crystal; space group; system; functional; result
Co6ZnGaSn4; P6/mmm; on the lattice of Co6ZnGaGe4; PBEsol+DMFT; "max. long-lived d moment (PM state) 0.289 μB; largest instantaneous d-shell magnetic moment 1.318 μB; quasiparticle mass renormalization 1.560"
NiAsS4; C2/m; -; PBEsol+DMFT; "max. long-lived d moment (PM state) 0.214 μB; largest instantaneous d-shell magnetic moment 1.131 μB; quasiparticle mass renormalization 1.194"
NbB4; #12; -; PBEsol+DMFT; "max. long-lived d moment (PM state) 0.113 μB; largest instantaneous d-shell magnetic moment 1.685 μB; quasiparticle mass renormalization 1.071"
SnNiF6; #148; -1% uniaxial strain along [0001]; PBEsol+DMFT; "max. long-lived d moment (PM state) 1.930 μB; largest instantaneous d-shell magnetic moment 1.948 μB"
PdMoHf2; #65; -; PBEsol+DMFT; "max. long-lived d moment (PM state) 0.136 μB; largest instantaneous d-shell magnetic moment 1.714 μB; quasiparticle mass renormalization 1.059"
γ-TiAl; P4/mmm; -; PBEsol+DMFT; "max. long-lived d moment (PM state) 0.309 μB; largest instantaneous d-shell magnetic moment 1.670 μB; quasiparticle mass renormalization 1.265"
CuCN2; #63; -; PBEsol+DMFT; "max. long-lived d moment (PM state) 0.045 μB; largest instantaneous d-shell magnetic moment 0.508 μB; quasiparticle mass renormalization 1.032"
Mn2FeAl; F-43m; -; PBEsol+DMFT; "max. long-lived d moment (PM state) 3.170 μB; largest instantaneous d-shell magnetic moment 3.429 μB"
Heusler SnPd2Ti; #225; -; PBEsol+DMFT; "max. long-lived d moment (PM state) 0.242 μB; largest instantaneous d-shell magnetic moment 1.638 μB; quasiparticle mass renormalization 1.226"
Ni3Au3Pd2; C222; -; PBEsol+DMFT; "max. long-lived d moment (PM state) 0.783 μB; largest instantaneous d-shell magnetic moment 1.040 μB; quasiparticle mass renormalization 4.729"
ZrMoSe3Te; P3m1; -; PBEsol+DMFT; "max. long-lived d moment (PM state) 0.075 μB; largest instantaneous d-shell magnetic moment 1.795 μB; quasiparticle mass renormalization 1.002"
AlInNbHf; #99; -; PBEsol+DMFT; "max. long-lived d moment (PM state) 0.064 μB; largest instantaneous d-shell magnetic moment 1.726 μB; quasiparticle mass renormalization 1.049"
Au2Nb; #191; at 4 GPa; PBEsol+DMFT; "max. long-lived d moment (PM state) 0.081 μB; largest instantaneous d-shell magnetic moment 1.766 μB; quasiparticle mass renormalization 1.111"
NiLaAs; #194; -; PBEsol+DMFT; "max. long-lived d moment (PM state) 0.029 μB; largest instantaneous d-shell magnetic moment 0.985 μB; quasiparticle mass renormalization 1.134"
MoSiGe; #153; +0.75% biaxial strain in the (0001) plane; PBEsol+DMFT; "max. long-lived d moment (PM state) 0.015 μB; largest instantaneous d-shell magnetic moment 1.700 μB"
V4CoTiHf2Ge4; #38; -; PBEsol+DMFT; "max. long-lived d moment (PM state) 0.430 μB; largest instantaneous d-shell magnetic moment 1.851 μB; quasiparticle mass renormalization 1.349"
Co2Fe3; C2/m; +2.4% biaxial strain in the (001) plane; PBEsol+DMFT; "max. long-lived d moment (PM state) 2.208 μB; largest instantaneous d-shell magnetic moment 2.580 μB"
CrY2N; #166; +1.5% biaxial strain in the (0001) plane; PBEsol+DMFT; "max. long-lived d moment (PM state) 4.750 μB; largest instantaneous d-shell magnetic moment 4.781 μB"
GaCo2Ru; #225; on the lattice of FeCo2Ga; PBEsol+DMFT; "max. long-lived d moment (PM state) 0.849 μB; largest instantaneous d-shell magnetic moment 1.595 μB; quasiparticle mass renormalization 2.365"
AlTi4; #87; -; PBEsol+DMFT; "max. long-lived d moment (PM state) 0.255 μB; largest instantaneous d-shell magnetic moment 1.676 μB; quasiparticle mass renormalization 1.296"
VInSe2; #187; -; PBEsol+DMFT; "max. long-lived d moment (PM state) 0.412 μB; largest instantaneous d-shell magnetic moment 1.911 μB; quasiparticle mass renormalization 1.352"
SnNbS2Se2; #187; -; PBEsol+DMFT; "max. long-lived d moment (PM state) 0.273 μB; largest instantaneous d-shell magnetic moment 1.700 μB; quasiparticle mass renormalization 1.156"
BaSrCo2Ga2Sn4; Amm2; -; PBEsol+DMFT; "max. long-lived d moment (PM state) 0.239 μB; largest instantaneous d-shell magnetic moment 1.379 μB; quasiparticle mass renormalization 1.268"
AlNiSc; #189; -; PBEsol+DMFT; "max. long-lived d moment (PM state) 0.036 μB; largest instantaneous d-shell magnetic moment 0.996 μB; quasiparticle mass renormalization 1.069"
RuCuAl2; Fm-3m; -; PBEsol+DMFT; "max. long-lived d moment (PM state) 0.068 μB; largest instantaneous d-shell magnetic moment 1.351 μB; quasiparticle mass renormalization 1.094"
NiIrW2; #25; -; PBEsol+DMFT; "max. long-lived d moment (PM state) 0.068 μB; largest instantaneous d-shell magnetic moment 1.061 μB; quasiparticle mass renormalization 1.109"
TiVCr4; F-43m; -; PBEsol+DMFT; "max. long-lived d moment (PM state) 0.142 μB; largest instantaneous d-shell magnetic moment 1.968 μB; quasiparticle mass renormalization 1.245"
MoTiV2S8; #25; -; PBEsol+DMFT; "max. long-lived d moment (PM state) 0.659 μB; largest instantaneous d-shell magnetic moment 1.832 μB; quasiparticle mass renormalization 1.486"
PdCa2O4; #65; -; PBEsol+DMFT; "max. long-lived d moment (PM state) 0.000 μB; largest instantaneous d-shell magnetic moment 1.108 μB"
VMgGe; #129; -; PBEsol+DMFT; "max. long-lived d moment (PM state) 0.329 μB; largest instantaneous d-shell magnetic moment 1.930 μB; quasiparticle mass renormalization 1.379"
Ag2PdBr6; #162; -; PBEsol+DMFT; "max. long-lived d moment (PM state) 0.040 μB; largest instantaneous d-shell magnetic moment 0.953 μB"
NbLuS4; #15; -; PBEsol+DMFT; "max. long-lived d moment (PM state) 0.053 μB; largest instantaneous d-shell magnetic moment 1.624 μB"